Calculated properties

## Ti3Fe2In [P4/mmm]
r2SCAN results
formation energy: -0.21 eV per atom